ZrAuAl [#216]; HSE06 hybrid DFT; computed Eg (direct) 0.869 eV
W2CrMo3 [#38]; revTPSS; mean density of states in a window of roughly ±0.4 eV centred on EF 0.641 states/eV per atom
CuAl7 [#47]; r²SCAN+SOC; volume 15.3 A^3/atom
Mg3Hf4Zr2 [#2]; mBEEF; volume 22.3 A^3/atom
hexagonal Mn3Ge [P63/mmc], -1.2% biaxial strain in the (11-20) plane; DFT (PBEsol); volume 11.4 A^3/atom
LaLu2Zn [P4mm]; r2SCAN meta-GGA; volume 27.6 A^3/atom
YScS3 [#12]; HSE06+D3(BJ); heat of formation -2.33 eV/atom
Mg2Hg2ZnSe5 [R3m]; r2SCAN meta-GGA; orientationally averaged effective hole mass (harmonic average) 0.237 mₑ
TiNbRu6 [#123]; DFT (PBEsol); density 11.06 g/cc; mean distance to the closest neighbouring atom 2.692 Å; a-axis lattice constant 3.835 Å; c-axis length 7.626 Å; ⟨d⟩ from the Nb site to its 12 NNs 2.719 Å
HfTa2W3 [#35], on the lattice of TiTa2W3; DFT (PBEsol); λe-ph 1.128; mean free path le of conduction electrons at 300 K 4.721 nm
DyAg3Ga2 [#191], on the lattice of DyCu3Ga2; r2SCAN meta-GGA (remark: doubtful); mean density of states in a window of roughly ±0.2 eV centred on EF 1.159 states/eV per atom; near-EF spin polarization -67.40 %
In4GaSb5 [Imm2], -1.2% biaxial strain in the (001) plane; PET-OMAD-S (machine-learned potential); total energy per atom referenced to zero strain 1.772 meV atom⁻¹; average in-plane normal stress (+ tensile, − compressive) -0.714 GPa
MgCoGa [#107]; SevenNet-0 (machine-learned potential) (remark: doubtful: it relaxed to a cell whose proportions differ from the given one's by over 8%); elastic constant C44 31.01 GPa; νH 0.360; longitudinal sound velocity vl (polycrystalline) 4.713 km s⁻¹; polycrystalline shear wave velocity 2.204 km s⁻¹; ΘD (elastic) 301.2 K
Hf2VPt [P4/mmm]; rev-vdW-DF2; heat of formation -0.55 eV/atom
Mg3Sc2Au2Zn [#115]; r²SCAN+SOC; mean density of states in a window of roughly ±0.2 eV centred on EF 0.458 states/eV per atom
Au5Pd [#155]; r2SCAN meta-GGA; density 17.67 g/cc; mean distance to the closest neighbouring atom 2.855 Å; a-axis lattice constant 4.952 Å; c-axis length 14.49 Å; ⟨d⟩ from the Au site to its 12 NNs 2.892 Å
Mg2Zn3S2Se3 [#160]; PBE0; volume 23.0 A^3/atom
AuAsTe4 [#12], at 3 GPa; r2SCAN meta-GGA (remark: without LO-TO splitting); highest phonon wavenumber at q = 0 (without LO–TO splitting) 162 1/cm
ZrTi3Ag4In4 [P-43m]; PET-MAD-S 1.6 (machine-learned potential); bulk modulus B 87 GPa
La3AlO [Pm-3m]; mBEEF; mean density of states in a window of roughly ±0.2 eV centred on EF 0.605 states/eV per atom
Ra2YMoO6 [Fm-3m], +1.5% biaxial strain in the (001) plane; DFT (PBEsol) (remark: without LO-TO splitting); highest phonon wavenumber at q = 0 (without LO–TO splitting) 733 1/cm
graphite (carbon) [#194], +2% uniaxial strain along [1-100], other dimensions held; DFT-LDA (remark: doubtful; without LO-TO splitting); highest phonon wavenumber at q = 0 (without LO–TO splitting) 1576 1/cm [measured: unstrained C (graphite, P63/mmc): highest zone-centre phonon 1588 cm⁻¹ (E1u infrared-active mode, infrared spectroscopy)]
SrH2PbO2BrCl [Cm]; DFT (PBEsol) (remark: without LO-TO splitting); highest phonon wavenumber at q = 0 (without LO–TO splitting) 3615 1/cm
Ti7Ge [Pm-3]; r²SCAN+SOC; volume 16.7 A^3/atom
Sc2Ru2Al [#71], +1.6% biaxial strain in the (001) plane; r2SCAN meta-GGA; longest Al bond length in the first coordination shell 2.581 Å; strain component in the direction normal to (001) -1.486 %
Na3MoO3F3 [R3]; r2SCAN meta-GGA; computed E_gap 4.43 eV
Ca2AgZn3 [#166]; DFT (PBEsol); ρ(300 K) 13.8 uOhm cm
YLi5F8 [#119], on the lattice of LaLi5F8; r2SCAN meta-GGA (remark: without LO-TO splitting); highest phonon wavenumber at q = 0 (without LO–TO splitting) 504 1/cm
Ti2PdZn [#139]; DFT (PBEsol); lowest zone-center optical phonon frequency (negative if imaginary) 133.1 1/cm; ρph(300 K) in the ab plane 21.92 uOhm cm; c-axis ρe-ph at 300 K 27.73 uOhm cm; λe-ph 0.655; mean free path le of conduction electrons at 300 K 3.065 nm
FrCs4HBr4 [#87], +3% uniaxial strain along [100], other dimensions held; PET-MAD-S 1.6 (machine-learned potential) (remark: without LO-TO splitting); highest phonon wavenumber at q = 0 (without LO–TO splitting) 380 1/cm
Ca5NbO6 [#12]; vdW-DF-cx (remark: doubtful: a missing or small moment may come from starting with too little spin, or none); mean density of states in a window of roughly ±0.4 eV centred on EF 0.497 states/eV per atom
Li2Hg2TeSe [C2/m]; optPBE-vdW (remark: doubtful: the gap is so narrow that the bands may be inverted); orientationally averaged effective hole mass (harmonic average) 0.192 mₑ